Calculated properties

According to r2SCAN meta-GGA, As on Ge's site next to Si on Ge's site in diamond-cubic Ge (Fd-3m) (at the measured lattice, charge +1) (remark: such values missed their lab check; one k-point can split like atoms by about 0.3 eV) has an initial-state Ge 2p binding-energy shift from the perfect crystal (mean over 3 atoms 3.0 Å from the defect's centre) of 0.20 eV, an initial-state Ge 2p binding-energy shift from the perfect crystal (mean over 3 atoms 3.1 Å from the defect's centre) of 0.61 eV, an initial-state Ge 2p binding-energy shift from the perfect crystal (mean over 7 atoms 4.2 Å from the defect's centre) of 0.20 eV, an initial-state Ge 2p binding-energy shift from the perfect crystal (mean over 3 atoms 5.0 Å from the defect's centre) of 0.18 eV and an initial-state Ge 2p binding-energy shift from the perfect crystal (mean over 3 atoms 5.1 Å from the defect's centre) of 0.25 eV.